DFT results

compound	symmetry	system	functional	remark	result
mercury antimonide (HgSb$_2$)	I4$_1$/amd	(1 1 0) surface plane, d$_{slab}$ = 4.1 Å	r2SCAN+SOC	-	conduction band minimum below the vacuum level 3.57 eV
copper indium telluride (CuInTe$_2$)	I$\bar{4}$2d	Hg substitutional on Cu, 1 in every 10 substituted	DFT (LDA)	-	calculated E$_{LUMO}$ − E$_{HOMO}$ 0.000 eV
Mn-Co-Al compound MnCo$_2$Al$_3$	P4/mmm	(1 1 0) surface plane, d$_{slab}$ = 8.0 Å	DFT (r2SCAN)	-	DOS within ~0.2 eV of E$_F$ 0.409 states/eV per atom; spin polarization near E$_F$ -23.90 %; maximum atom-resolved spin moment 3.819 μ_B
LiNbO3-type zinc metastannate	-	Co substitutional on Sn, 1 in every 8 substituted	DFT-PBEsol	doubtful	substitution energy E$_{sub}$ 3.62 eV
chalcopyrite cadmium germanium phosphide	I$\bar{4}$2d	Au substitutional on Ge, 1 in every 10 substituted	r2SCAN+rVV10	doubtful: it includes the strain energy of another functional's geometry	substitution energy E$_{sub}$ 2.21 eV
Mg$_2$Cd$_3$S$_2$Se$_3$	Cm	(0 1 0) surface plane, d$_{slab}$ = 6.3 Å	hybrid DFT (HSE06)	-	valence band maximum below the vacuum level 6.48 eV
MgMnBi$_2$S$_4$Cl$_2$	C2/m	(0 1 0) surface plane, d$_{slab}$ = 3.8 Å	hybrid DFT (HSE06)	not the ground state	calculated electronic band gap 2.88 eV
Ru-Rh-Co-Al compound RuRh$_2$Co$_2$Al$_5$	Cm	Cd substitutional on Al (next to 6 Al, 3 Co, 4 Rh and 1 Ru), 1 in every 15 substituted	rVV10	-	DOS within ~0.4 eV of E$_F$ 0.296 states/eV per atom